Simulation summary

The (110) surface of Ni2Si (space group Pnma) (outer planes as cut: Si/Si/Ni/Ni at depths of 0.0/0.2/0.4/0.7 Å, axes: 5.0 × 3.7 × 7.0 Å) was studied in rev-vdW-DF2 (remark: not checked against measurements), where its surface energy (at mid-range chemical potentials) equals 2.2 J/m2, its surface energy (Si-poor limit) equals 2.4 J/m2 and its surface energy (Si-rich limit) equals 2.1 J/m2.
Within ωB97M-V//PBE0-D3(BJ), the gas-phase reaction GaMe2Cl + NH3 → GaMeCl(NH2) + CH4 (remark: not checked against measurements) is found to have a reaction enthalpy at 298 K of -51.0 kJ/mol, a Gibbs energy of reaction at 298 K and 1 bar of -49 kJ/mol, a Gibbs energy of reaction at 500 K and 1 bar of -48 kJ/mol and a Gibbs energy of reaction at 700 K and 1 bar of -48 kJ/mol.
Within r²SCAN+rVV10, an antiparallel MoS2/WS2 van der Waals bilayer with stacking sequence AbA/BaB (bottom layer first) (site labels in bottom-up order, uppercase anions, strained to be commensurate, applied vertical displacement field given as D/ε0, D > 0 upward, clamped-ion approximation) (remark: not checked against measurements) is found to have a computed band gap at -2 V/nm of 1.371 eV, a computed band gap at -1 V/nm of 1.313 eV, a computed band gap at -0.4 V/nm of 1.275 eV, a computed band gap at 0 V/nm of 1.247 eV, a computed band gap at 0.4 V/nm of 1.219 eV and a computed band gap at 1 V/nm of 1.173 eV.
the gas-phase dissociative electron attachment e⁻ + GaMe(OH)2 → Ga(OH)2 + CH3⁻ was studied in CCSD(T)//ωB97X-D3(BJ) (remark: not checked against measurements), where its thermochemical threshold energy at 0 K equals 3.24 eV.
gaseous ReBr2 (name: rhenium dibromide) was studied in ωB97X-D3(BJ), where its harmonic wavenumber (mode 1 of 4 in ascending order) equals 40 cm-1, its harmonic wavenumber (mode 2 of 4 in ascending order) equals 41 cm-1, its harmonic wavenumber (mode 3 of 4 in ascending order) equals 237 cm-1 and its harmonic wavenumber (mode 4 of 4 in ascending order) equals 292 cm-1.
the gas-phase formation of TiCl4 and CH4 from Ti(CH3)Cl3 and HCl by protonolysis was studied in transition-state theory with Eckart tunneling on PBE0-D3(BJ)//ωB97X-D3(BJ) (remark: the same calculation in ωB97M-V missed its lab check on rates), where its log10 of the rate constant in cm³ molecule⁻¹ s⁻¹ (100 °C, high-pressure limit) equals -19.7, its log10 of the rate constant in cm³ molecule⁻¹ s⁻¹ (200 °C, high-pressure limit) equals -18.4, its log10 of the rate constant in cm³ molecule⁻¹ s⁻¹ (300 °C, high-pressure limit) equals -17.5 and its log10 of the rate constant in cm³ molecule⁻¹ s⁻¹ (400 °C, high-pressure limit) equals -16.9.
Si in place of Hf at the 180° domain wall on (010) in polar orthorhombic (Pca21) Hf0.5Zr0.5O2 (with the tetragonal pattern kept and the polar layers in register, cations ordered in planes that alternate along c, at +1% biaxial strain across the polar axis, charge 0, defect at (0, 0, 0) of the non-polar parent's cell, one defect per 53 Å² of wall, wall moving with oxygen staying in its cation tetrahedron) was studied in HSE06 on r²SCAN+rVV10 geometries (remark: not checked against measurements; the defect partly reverses its neighbours; the wall slides freely from some places), where its highest overall climb for the wall to pass the defect (easier direction) equals 0.901 eV and its highest overall climb for the wall to pass the defect (harder direction) equals 0.902 eV.
Within r²SCAN, Mn segregant at the Σ11 (332)[1-10] STGB in fcc Cu (area per solute atom of 1.20 nm²) (remark: not checked against measurements) is found to have a free-surface segregation energy from a substitutional site in bulk Cu (negative if bound) (solute at its most stable site on either fracture surface) of -0.17 eV.
Within ωB97M-V//ωB97X-D3(BJ), the ionizing electron–Co(CO)2(NO)(N2) collision in the gas phase that yields the Co(CO)(NO)(N2) cation, a neutral CO fragment and 2 free electrons (remark: not checked against measurements; far from the other functionals; spin-contaminated) is found to have a thermochemical threshold energy at 0 K of 8.19 eV.
Within rev-vdW-DF2, CH3CCH2 on a tetragonal MoSi2(110) surface terminated by both Mo and Si atoms (remark: this method missed its lab check) is found to have a formation energy (against CH4(g) and H2(g)) of 2.00 eV.
Within ωB97M-V//ωB97X-D3(BJ), gaseous SiH2ClI (name: chloroiodosilane) is found to have a change in the cation's energy on relaxing from the neutral's geometry of -0.28 eV.
the gas-phase reaction Al(dmap)(CH3)2 → Al(CH3NCH2CH(CH3)O)(CH3)2 + CH3 (dmap: 1-dimethylamino-2-propoxide) was studied in a collision-limit estimate on ωB97M(2)//PBE0-D3(BJ) with Lindemann falloff (remark: not checked against measurements), where its log10 of an upper bound on the rate constant in s⁻¹ (300 °C, in 100 Pa of N2) equals -10.9.
Within DFT-LDA, polar orthorhombic (Pca21) HfO2 with Si on 6.25% of the cation sites and Ce on 6.25% of the cation sites (fully relaxed, one Hf28Si2Ce2O64 special quasirandom structure (SQS), single-domain, x_1 along the long axis and x_3 along P, with P referenced to fluorite) (remark: not checked against measurements) is found to have a piezoelectric constant d33 of -4.0 pm/V, a piezoelectric constant d31 of -1.1 pm/V, a piezoelectric constant d32 of -3.1 pm/V, a piezoelectric constant d15 of -1.1 pm/V, a piezoelectric constant d24 of 12.2 pm/V and a piezoelectric constant d33,f of a clamped film (along c) of -5.37 pm/V.
Within r²SCAN, phosphorus segregated at the Ru(0001)∥Ta-terminated WC-type TaN(0001) coincidence interface (lowest-energy site, one solute atom per 1.01 nm², 16:13 surface unit cell match, twist angle 13.9°, TaN strain 2.2% and 2.2%) (remark: an idealized interface, with no sites tried inside the TaN) is found to have a shortest P-Ru distance from the solute of 2.36 Å, a shortest P-Ta distance from the solute of 2.53 Å, a Bader charge of the P solute of -0.50 e and a Voronoi volume of the P solute of 12.8 Å³.
the intermediate in the aqueous cleavage of the Si-O bond of Si(CH3)(OCH3)(CH2OC(O)(C(CH3)(=CH2)))-OCH3 by OH⁻ (3 further explicit waters, etchant at 1 mol/L, associative path; at this point: adduct) was studied in B3LYP-D4/C-PCM, where its Si-O distance (bond to the leaving group) equals 1.867 Å.
the dissociation of adsorbed Ti(CH3) into adsorbed Ti and adsorbed CH3 on the Al-terminated Al3Ti(110) surface was studied in harmonic transition-state theory on RPBE//rev-vdW-DF2, where its log10 of the forward rate constant in s⁻¹ (200 °C) equals 3.7, its log10 of the forward rate constant in s⁻¹ (300 °C) equals 5.4, its log10 of the forward rate constant in s⁻¹ (400 °C) equals 6.6 and its log10 of the backward rate constant in s⁻¹ (300 °C, per site at unit coverages) equals 8.5.